Simulation summary

formula  symmetry  theory  formation energy per atom [eV per atom]
Hf2MoTiN2  Amm2, no. 38  OFR2  -1.21